Simulation summary

AgCl in Pm-3m was studied in rSCAN (remark: doubtful: it includes the strain energy of another functional's geometry), where its energy relative to the rocksalt structure equals 123.5 meV/atom.